Computed values

formula  symmetry  method  mean Bader effective charge Q_B of Rb [e]  mean Bader effective charge Q_B of Ba [e]  mean Bader effective charge Q_B of Bi [e]  mean Bader effective charge Q_B of O [e]
BaBiO4Rb  I4mm, tetragonal  r2SCAN meta-GGA  0.83  1.60  2.54  -1.24